{"formula": "InGaZnO4 with an amorphous structure", "case": "O atom (neighbours Zn at 2.00 Å (which has 4 O), In at 2.10 Å (5 O), Ga at 2.16 Å (5 O), In at 2.19 Å (5 O); 2.13 Å from the defect) at an O vacancy holding one H (charge +1; as H on metal; the missing O was bonded to 1 In, 2 Ga and 1 Zn; nearest metals Ga at 1.8 Å, Zn at 2.1 Å, In at 2.3 Å, Ga at 2.3 Å and Ga at 3.4 Å)", "xc": "r2SCAN", "remark": "not checked against measurements; a learned potential made the glass; without the cell's charged background, about 0.2 eV higher per unit of positive charge; with the core hole its sign may differ", "initial-state contribution to the O 1s binding energy shift from the average over O atoms in the defect-free film [eV]": 0.86, "initial-state chemical shift of the O 1s XPS binding energy from the same atom's defect-free value [eV]": 1.08}